DFT results

1. OsSbSe [P2_1/c], CB electrons: r2SCAN with spin–orbit coupling (remark: The undoped crystal's own electrons and holes change the coefficient by 10 μV/K or more up to 10¹⁸ per cm³ at 900 K, and the second set's often at heavier doping and lower temperature too. Those values hang on the gap, and on giving electrons and holes the same relaxation time. r2SCAN usually makes a gap too narrow. HSE06 gives these bands a gap of 1.63 eV) largest ratio of power factor to scattering time at 300 K 29 ×10¹⁰ W/(m K² s), largest ratio of power factor to scattering time at 600 K 43 ×10¹⁰ W/(m K² s), largest ratio of power factor to scattering time at 900 K 48 ×10¹⁰ W/(m K² s)
2. zinc oxalate [P2_1/c], CB electrons: HSE06 with spin–orbit coupling largest ratio of power factor to scattering time at 300 K 23 ×10¹⁰ W/(m K² s), largest ratio of power factor to scattering time at 600 K 36 ×10¹⁰ W/(m K² s), largest ratio of power factor to scattering time at 900 K 40 ×10¹⁰ W/(m K² s)
3. FeB-type hafnium monosilicide, CB electrons: r2SCAN with spin–orbit coupling (remark: The undoped crystal's own electrons and holes change the coefficient by 10 μV/K or more up to 10²¹ per cm³ at 300 K, up to 10²¹ at 600 K and up to 10²¹ at 900 K, and the second set's often at heavier doping and lower temperature too. Those values hang on the overlap, and on giving electrons and holes the same relaxation time. HSE06 gives these bands no gap) largest ratio of power factor to scattering time at 300 K 6.4 ×10¹⁰ W/(m K² s), largest ratio of power factor to scattering time at 600 K 20 ×10¹⁰ W/(m K² s), largest ratio of power factor to scattering time at 900 K 30 ×10¹⁰ W/(m K² s)
4. Ga2SiSe [I-42d], p-type carriers: HSE06 with spin–orbit coupling largest ratio of power factor to scattering time at 300 K 16 ×10¹⁰ W/(m K² s), largest ratio of power factor to scattering time at 600 K 49 ×10¹⁰ W/(m K² s), largest ratio of power factor to scattering time at 900 K 84 ×10¹⁰ W/(m K² s)